Simulation summary

## SiC in P63mc, Ti on Si's site at the C core of the basal 90° Shockley partial, 4H polytype, Burgers vector 1/3⟨1-100⟩, line along ⟨11-20⟩, glide plane (0001), core structure: glide set, with the single-period reconstruction, one defect per 12.3 Å of line
HSE06 on r²SCAN geometries results
remark: the same calculation in r2SCAN missed its lab check in Si
defect–dislocation binding energy for q = 0, positive for attraction: 1.11 eV

## clean, distorted cubic TaN(100) surface, surface Ta atom (bonded to 5 N, and to C of the adsorbate; 0.5 Å below the adsorbate-free surface's top heavy atom) beside reacted acetic acid (split into C2H3O (on Ta) and OH (on Ta)), coverage 0.65 per nm²
r²SCAN ΔSCF on r²SCAN+rVV10 geometries results
remark: its lab check passed, but had no case like this; the thin slab distorts; the surface is metastable, as it has a lower form; the slab is probably too thin, so it may be 0.4 eV off; other products may be lower
ΔE_B(Ta 4f7/2) relative to the substrate line: -0.59 eV
initial-state contribution to the Ta 4f7/2 core-level shift relative to the substrate peak: -0.72 eV
relaxation contribution to the Ta 4f7/2 chemical shift with respect to the substrate peak: 0.13 eV

## bare (0001) surface of α-Al2O3, Br atom (bonded to Al of the surface) of reacted HBr (split into Br (on Al) and H (on O)), coverage 0.73 per nm²
r²SCAN ΔSCF on r²SCAN+rVV10 geometries results
remark: not checked against measurements; other products may be lower
Br 3d5/2 binding energy shift relative to Br bonded to H in gas-phase HBr: -3.44 eV
initial-state term of ΔE_B(Br 3d5/2) relative to Br attached to H in HBr gas: -1.87 eV
core-hole screening part of the Br 3d5/2 CLS relative to Br bonded to H in an isolated HBr molecule: -1.57 eV

## amorphous Ga2O3 (a-Ga2O3), O atom (bonded to 3 Ga; 3.61 Å from the defect) at an O vacancy holding one H (charge -1; as H on metal; the missing O was bonded to 3 Ga; nearest metals Ga at 1.1 Å, Ga at 1.6 Å, Ga at 2.5 Å, Ga at 3.1 Å and Ga at 3.4 Å)
r2SCAN results
remark: such values missed their lab check; a learned potential made the glass; metals trap two of the electrons, and in HSE06 such forms are almost never as stable as charge +1
¹⁷O QCC (C_Q): 4.99 MHz
electric field gradient asymmetry parameter: 0.59

## the reaction SiClOCH(CH2N(CH3)2)(CH3)* → dmap* + SiCl* on Ni-terminated δ-Ni2Si(100) (axes b < a < c), dmap: 1-dimethylamino-2-propoxide
RPBE//rev-vdW-DF2 results
remark: the barrier may be far too high, as the path may not begin at the reactant's lowest pose
activation energy (E_a) relative to the adsorbed reactant state: 1.33 eV

## α-cristobalite SiO2(101) with a single-silanol density of 4.9 nm⁻², reaction O-H* + SiH3(NSi2H6) → O-SiH2(NSi2H6)* + H2 (first ligand exchange), 1.63 nm² cell
r²SCAN+rVV10 results
remark: not checked against measurements
initial-state adsorption energy ΔE_ads (negative if energetically favourable): -0.53 eV
ΔE from infinitely separated reactants to infinitely separated products: -1.43 eV
ΔE_rxn from separated reactants to products still adsorbed on the surface: -1.30 eV

## gaseous RuMe⁻, triplet, anion of: methylruthenium
ωB97X-D3(BJ) results
interatomic distance d(Ru-C): 2.032 Å

## w-InN, N-site P (P(N)), neutral, 1e20 defects/cm³
HSE06 (partly with r²SCAN force constants) + T-matrix and Boltzmann transport results
remark: the same calculation in r2SCAN missed its lab check
mean phonon scattering rate at 0.5 THz due solely to defect-induced IFC changes: 0.0080 ns⁻¹
mean phonon scattering rate at 1 THz due solely to defect-induced IFC changes: 0.18 ns⁻¹
mean phonon scattering rate at 1.5 THz due solely to defect-induced IFC changes: 1.6 ns⁻¹
mean phonon scattering rate at 2 THz due solely to defect-induced IFC changes: 14 ns⁻¹
mean phonon scattering rate at 3 THz due solely to defect-induced IFC changes: 46 ns⁻¹
mean phonon scattering rate at 4 THz due solely to defect-induced IFC changes: 35 ns⁻¹

## bare Ru(0001), Ru atom (bonded to 6 C, and to 3 Ru of the surface) of intact adsorbed (2,4-dimethylpentadienyl)(ethylcyclopentadienyl)ruthenium, coverage 0.99 per nm²
RPBE ΔSCF on r²SCAN+rVV10 geometries results
remark: its lab check passed, but had no case like this; partly dissociated, with a bond stretched by over 18%; less sure for a transition metal in a compound
E_B(Ru 3d5/2) (E_F = 0, calibrated to one experimental line): 279.77 eV
ΔE_B(Ru 3d5/2) relative to the substrate line: -0.22 eV

## reaction RhH2Cl(g) → RhH2(g) + Cl(g)
PBE0-D3(BJ)//ωB97X-D3(BJ) results
remark: not checked against measurements; a species has a lower, rearranged form
bond dissociation energy D_0: 3.09 eV

## diamond cubic Si in Fd-3m, Sb on Si's site next to a vacancy of Si, charge -2, spin 1/2, about D3d symmetry, nucleus: Si with 4 Si at 2.35 to 2.36 Å, 3.92 Å from the atom with the most spin, mean of 12 alike
HSE06 results
remark: probably depends on the cell's size; sensitive to the k-mesh; rough, as it's sensitive to the k-mesh; the isotropic part lacks core polarization
²⁹Si Fermi contact term: -6.82 MHz
b(²⁹Si) (A∥ = a + 2b): -0.42 MHz

## amorphous indium gallium zinc oxide with an atomic ratio of In:Ga:Zn = 2:1:2, O atom (of a hydroxyl; neighbours Ga at 1.91 Å (which has 4 O), Zn at 2.08 Å (5 O), In at 2.57 Å (6 O); H at 0.997 Å; 1.0 Å from the defect) at interstitial H (charge +1; as a hydroxyl; nearest metals Ga at 2.3 Å, Ga at 2.5 Å, Zn at 2.7 Å, Ga at 3.3 Å and In at 3.3 Å)
LAK on r²SCAN geometries results
remark: such values missed their lab check; a learned potential made the glass; includes a lasting rearrangement of the glass
¹⁷O QCC (C_Q): -4.57 MHz
electric field gradient asymmetry parameter: 0.54

## amorphous In-Ga oxide (In:Ga = 1:5), O atom (neighbours Ga at 1.82 Å (which has 3 O), In at 2.11 Å (5 O), Ga at 2.21 Å (5 O); 2.68 Å from the defect) at an O vacancy (charge +1; the missing O was bonded to 4 Ga; nearest metals Ga at 1.9 Å, Ga at 2.1 Å, Ga at 2.4 Å, Ga at 2.4 Å and Ga at 3.2 Å)
r2SCAN results
remark: not checked against measurements; a learned potential made the glass; this form is never the stable one in HSE06
A_iso(¹⁷O): -67.6 MHz
principal ¹⁷O hyperfine coupling constant of smallest magnitude: -53.0 MHz
intermediate-magnitude principal value of the ¹⁷O hyperfine tensor: -53.7 MHz
¹⁷O hyperfine tensor eigenvalue of greatest magnitude: -96.1 MHz

## gas-phase dissociation GaMe(OH) → Ga(OH) + CH3
B2GP-PLYP-D3(BJ)//ωB97X-D3(BJ) results
remark: not checked against measurements
bond dissociation energy D_0: 0.87 eV

## rutile TiO2 with 1 Ge for Ti in 8 formula units, (101) film clamped to the lattice of IrO2, space group P-1, the ideal rutile cell's axes, single domain at 0 K and fixed strain
LDA results
remark: the same calculation in r2SCAN+rVV10 missed its lab check; undoped rutile TiO2 comes out much too soft
effective out-of-plane k value over ±1 MV/cm: 164
out-of-plane ΔP at 1 MV/cm: 14.39 μC/cm²
volumetric energy storage density (ESD) at 1 MV/cm applied across the film thickness: 6.86 J/cm³

## 5-coordinated surface site of ScF3 (100), ligand transfer F* + AlCl(CH3)2 → Cl* + AlF(CH3)2, which hands Cl to a top Sc atom (originally bonded to 5 F), 1.62 nm² cell
RPBE//r²SCAN+rVV10 results
remark: not checked against measurements
initial-state adsorption energy E_ads (negative values indicate binding): -0.89 eV
ΔE_r from isolated reactants to desorbed products: 0.12 eV